With r²SCAN on HSE06 geometries, we obtain for As on N's site next to Fe on Ga's site in wurtzite GaN in P63mc (charge +1, spin 2, about C3v symmetry, nucleus: Ga with 4 N at 1.92 to 1.98 Å, 2.85 Å from the atom with the most spin, mean of 3 alike) (remark: may be spin-contaminated; the isotropic part lacks core polarization; in a test radical the isotropic part was over 25% off the all-electron value) a gallium-69 contact hyperfine constant of 5.58 MHz and a Ga-69 dipolar hyperfine constant A_dip (A∥ = A_iso + 2A_dip) of 0.80 MHz.